| Compound | Symmetry | System | Functional | Remark | Result |
|---|---|---|---|---|---|
| the reaction Al(N(CH3)2)Cl2* → Al(N(CH3)2)Cl* + Cl* on Al/Cu-terminated η2-CuAl(001) (axes b < c < a) | - | - | r2SCAN+rVV10//rev-vdW-DF2 | this method puts whole depositions too far uphill | reaction energy relative to isolated adsorbed species, without coadsorbate interactions 0.18 eV |
| amorphous Ta2O5 with 4.7 OH per nm² | - | reaction O-Zr(NEtMe)3* + H2O → O-Zr(NEtMe)2(OH)* + HNEtMe (co-reactant's ligand exchange; following O-H* + Zr(NEtMe)4 → O-Zr(NEtMe)3* + HNEtMe; the grafted Zr is bonded to one O and one OH of the surface), 1.27 nm² cell | rev-vdW-DF2//r2SCAN+rVV10 | r2SCAN+rVV10 missed its lab check on barriers; a barrierless path may exist; a higher saddle may lie on the way; a lower path may exist; one patch of a glass that a learned potential made; other bonds change too; the saddle covers only a later part of the step | barrier height with respect to the start of the path 0.00 eV; energy of the transition state above the separated reactants -1.01 eV |
| a-HfO2 surface at a coverage of 6.7 OH/nm² | - | band of the symmetric Hf-O stretch of OH bonded to two Hf (mixed with the Hf-O stretch of OH bonded to Hf; one mode per cell), A_cell = 1.2 nm² | rev-vdW-DF2 | such values missed their lab check in r2SCAN+rVV10; one small patch, and a learned potential made the glass; less sure, as it couples to atoms that were held | harmonic normal-mode frequency 502 cm^-1 |
| (101)-oriented alpha-cristobalite SiO2 with 4.9 Q3 Si-OH surface sites per nm² | - | band of the O-H stretch of weakly hydrogen-bonded OH bonded to Si (the lower in wavenumber of 2 such; 3 modes per cell) at the reacting site before the step O-SiMe3* + WF6 → O-WF5* + SiMe3F (earlier: SiMe3(NMe2) binds at O-H and loses NMe2 as HNMe2), A_cell = 1.6 nm² | r2SCAN+rVV10 | such values missed their lab check in r2SCAN+rVV10 | ω_harm (intensity-weighted mean) 3692 cm^-1; harmonic frequency with H replaced by D 2689 cm^-1 |
| (2×1)-reconstructed Si(100) surface with each dimer capped by one NH2 and one H and all NH2 on the same side of the row | - | gain peak (mostly the Si-H stretch of SiH bonded to three Si) in the infrared difference spectrum (after less before, reacting groups only, field normal to the surface, 20 cm-1 line width) of the step N-H* + Hf(NEtMe)4 → N-Hf(NEtMe)3* + HNEtMe, A_cell = 1.2 nm² | r2SCAN+rVV10 | the product may have lower forms | harmonic normal-mode frequency 2181 cm^-1 |
| aqueous oxidation of the Si-Sb bond of Si(OH)3-SbH2 (a cluster model of antimony-doped silicon) by peracetic acid | - | single-step oxidation in 1 M etchant, 3 extra water molecules treated explicitly | ωB97M-V/C-PCM//B3LYP-D4 | this method missed its lab check; the change with temperature is unreliable | log10(k_Eyring/s⁻¹) per bond at 80 °C with 1 mol/L etchant -0.5 |
| near-interface H interstitial in Si2N2O/Si(001) | - | 8.4 Å into Si from interface 1, 2 Si bonds at q = +1, 1 Si bonds at q = -1 | hybrid DFT (HSE06) | one site in one model; a metastable level; this method missed its lab check; includes rebonding | vertical trap level ET − EV(Si) for charge -1 → 0 0.39 eV; reorganization energy in the final charge state, q = -1 → 0 0.31 eV; total mass-weighted displacement, 0/-1 5.0 amu^½ Å |
| alpha-Al2O3 | R-3c | Na on Al's site, charge 0, spin 1, about C1 symmetry, nucleus: Al with 6 O at 1.83 to 2.00 Å, 1.86 Å from the atom with the most spin, mean of 2 alike | DD-PBE0 on HSE06 geometries | the isotropic part lacks core polarization | ²⁷Al isotropic hyperfine coupling constant -8.63 MHz; ²⁷Al dipolar hyperfine coupling b (A∥ = a_iso + 2b) 0.51 MHz |